{"compound": "AgCu3In4Te8", "space_group": "P1", "system": "interstitial Zn", "method": "r²SCAN+rVV10, against HSE06's band edges", "donor transition level below the conduction band minimum [eV]": 0.35, "distance of the deepest charge transition level from the closer band edge [eV]": 0.49}
{"compound": "orthorhombic gallium tantalate", "space_group": "Pnc2, no. 30", "system": "palladium-on-gallium substitution (PdGa)", "method": "r²SCAN, against HSE06's band edges", "donor transition level below the conduction band minimum [eV]": 2.65, "acceptor level above the VBM [eV]": 2.75, "distance of the deepest charge transition level from the closer band edge [eV]": 2.44}
{"compound": "cubic Mg₃ZnTe₄", "space_group": "P-43m, no. 215", "system": "germanium-on-tellurium substitution (GeTe)", "method": "r²SCAN+rVV10, against HSE06's band edges", "donor transition level below the conduction band minimum [eV]": 2.21, "acceptor level above the VBM [eV]": 1.50, "distance of the deepest charge transition level from the closer band edge [eV]": 1.32}
{"compound": "triclinic Ca₂Bi₂O₅", "space_group": "P-1, no. 2", "system": "interstitial fluorine (Fᵢ)", "method": "r²SCAN, against HSE06's band edges", "donor transition level below the conduction band minimum [eV]": 2.58, "distance of the deepest charge transition level from the closer band edge [eV]": 1.17, "acceptor level above the VBM [eV]": 1.17}